First-principles data

With HSE06, we obtain for AlHI in Immm a calculated minimum direct band gap of 1.396 eV.

With r²SCAN, we obtain for CsRbC2N2 in Pmm2 a cell volume per atom of 29 Å^3/atom.

Calculations on CdGaSbTe in R3m (biaxially strained by +0.75% in the (0001) plane) with LDA (remark: without LO-TO splitting) yield a highest-frequency Γ mode without LO–TO splitting of 206 cm-1.

Calculations on Al5N2P3 in R3m (-2.4% uniaxial strain along [11-20], other dimensions held) with r²SCAN (remark: without LO-TO splitting) yield a highest-frequency Γ mode without LO–TO splitting of 750 cm-1.

Calculations on monoclinic silver(I) carbonate with r²SCAN yield a calculated energy gap of 0.8 eV. When Ag2CO3 (P21/m) is measured, the band gap is 2.5 eV (monoclinic).

With r²SCAN, we obtain for Ba3Sr3As4P2 in P-62m a lattice constant a of 8.415 Å, a c lattice constant of 6.416 Å, a mass density of 4.374 g/cc and an average nearest-neighbor distance ⟨dNN⟩ of 2.821 Å.

Calculations on MnFeZnAl3 in I4/mmm (lattice parameters set to MnFeAgAl3 values) with GGA-PBEsol (remark: without LO-TO splitting) yield a highest-frequency Γ mode without LO–TO splitting of 367 cm-1.

With GGA-PBEsol, we obtain for FeMn3PtNi4 in Imm2 (remark: not the ground state) a mass density of 10.31 g/cc, an average nearest-neighbor distance ⟨dNN⟩ of 2.454 Å, a lattice constant a of 3.597 Å, a b-axis length of 7.624 Å, a c lattice constant of 7.640 Å and a mean bond length at the Pt site for 12-fold coordination of 2.584 Å.